Simulation summary

DFT (LDA) predicts that trigonal Sn3S4Se2 (#164) (+1.5% isotropic strain within the (0001) plane) has an effective mass of electrons of 0.32 m0. rSCAN predicts that tetragonal LaNbO4 (#115) (remark: doubtful) has an effective mass of electrons of 0.73 m0. PBE+D3(BJ) predicts that hexagonal Li3Cl2Br (#187) has an effective mass of electrons of 0.48 m0. DFT-PBEsol predicts that trigonal AlInGa2O6 (#164) has an effective mass of electrons of 0.24 m0. DFT-r2SCAN gives trigonal ordered Rb0.5Li0.5S (#156) an effective mass of electrons of 0.72 m0. DFT (LDA) predicts that rhombohedral ScAl5N6 (#146) has an effective mass of electrons of 0.80 m0. DFT-PBE gives monoclinic InGa2AlAs4 (#8) an effective mass of electrons of 0.05 m0. PBE+D3 gives monoclinic PbGe3Si2N8 (#6) an effective mass of electrons of 0.33 m0. revPBE+D3(BJ) gives sinoite (Si2N2O) (-0.5% isotropic strain within the (001) plane) an effective mass of electrons of 0.47 m0. DFT-PBE gives Tl3BiF6 (Fm-3m) (at 2 GPa) an effective mass of electrons of 0.80 m0. DFT-r2SCAN predicts that orthorhombic TiO2 (#62) (strained +1.5% in shear between [100] and [010]) has an effective mass of electrons of 2.28 m0. In the lab, unstrained TiO2 (anatase, I41/amd) shows an electron mass of 1 m_e (single crystal). LAK predicts that tetragonal PbSi2N4 (#122) has an effective mass of electrons of 0.28 m0. RPBE predicts that rhombohedral RbLiFBr (#160) has an effective mass of electrons of 0.47 m0. DFT-PBEsol gives rhombohedral FeF3 (R-3c) (+3.38% shear strain between [11-20] and [1-100]) (remark: doubtful) an effective mass of electrons of 5.23 m0. DFT-PBE gives rhombohedral ordered In0.5Al1.5O3 (#146) an effective mass of electrons of 0.35 m0. SCAN predicts that CdMgZn2Se4 (P-42m) (+0.8% biaxial strain in the (110) plane) has an effective mass of electrons of 0.13 m0. PBE+D3(BJ) predicts that tetragonal ordered Cd0.5Zn0.5Te (#115) (-1.2% isotropic strain within the (110) plane) has an effective mass of electrons of 0.08 m0. GLLB-SC gives monoclinic Li2CO3 (-2.25% isotropic strain within the (100) plane) an effective mass of electrons of 2.76 m0. MS2 gives orthorhombic SnO (#31) an effective mass of electrons of 0.31 m0. PBEsol+D3(BJ) predicts that orthorhombic LaSO (#64) (ε_[100] = +1.5%, uniaxial) has an effective mass of electrons of 0.64 m0. DFT-PBE predicts that GaAlO3 (Cm) has an effective mass of electrons of 0.31 m0. GLLB-SC predicts that InGa2P3 (I-4m2) has an effective mass of electrons of 0.14 m0. GLLB-SC predicts that a sheet of MoO3 has an effective mass of electrons of 0.64 m0. DFT (LDA) gives Na3OCl (Pm-3m) (-2% biaxial strain in the (111) plane) an effective mass of electrons of 0.36 m0.